First-principles data

CdSnGeZnO4 (space group Pm) was studied in LDA, where its harmonic mean of the directional hole effective masses equals 0.520 mₑ, its Hill-averaged shear modulus GH equals 35.56 GPa, its isotropic Young's modulus in the Voigt–Reuss–Hill (VRH) scheme equals 91.63 GPa, its highest zone-center phonon frequency of the computed cell equals 608.4 1/cm, its Poisson's ratio (Voigt–Reuss–Hill average) equals 0.288 and its polycrystalline longitudinal sound velocity equals 4.257 km s⁻¹. Within LDA, trigonal RbCdInBr₆ (space group No. 149) is found to have an electron band mass of 0.45 mₑ. trigonal CsYSnCl₆ (space group No. 149) (-2.25% biaxial strain in the (0001) plane, other dimensions held) was studied in r²SCAN, where its lowest zone-center optical phonon frequency (negative if imaginary) equals -30.46 1/cm, its one-third of the trace of the high-frequency dielectric tensor equals 2.801, its long-wavelength index of refraction (isotropic average) equals 1.674 and its optical birefringence (extraordinary minus ordinary) equals -0.140. trigonal In₆PAs₄Sb (space group No. 156) was studied in r²SCAN, where its volume equals 29.1 Å³ per atom. Within GAM, cubic CsTaF₃ (space group No. 221) (remark: doubtful: a missing or small moment may come from starting with too little spin, or none) is found to have a theoretical band gap Eg of 0.00 eV. triclinic GaFeN₈ (space group No. 2) was studied in LAK, where its density of states within about 0.4 eV of the Fermi energy equals 0.211 states/eV per atom. Within GGA-PBEsol, tetragonal Al₂PN (space group No. 123) (remark: doubtful: the cell and its end members may not have kept one structure) is found to have an excess enthalpy over a mechanical mixture of Fm-3m AlN and Fm-3m AlP of 608.4 meV/atom. AgGaGeSe4 (space group I-4) (+2.4% uniaxial strain along [100]) was studied in HSE, where its volume equals 26.0 Å³ per atom. trigonal InAl₃N₄ (space group No. 156) (+0.8% biaxial strain in the (0001) plane) was studied in r²SCAN, where its volume equals 11.8 Å³ per atom. Within HSE, tetragonal LaIr₂B₂C (space group No. 139) is found to have a density of states within about 0.2 eV of the Fermi energy of 0.304 states/eV per atom. Within MS1, tetragonal Hf₃ZrGe₄Sb₄ (space group No. 107) (at 4 GPa) is found to have a volume of 19.8 Å³ per atom. Within SOGGA11, cubic MoNb₆In (space group No. 200) is found to have a lowest zone-center optical phonon frequency (negative if imaginary) of 94.90 1/cm.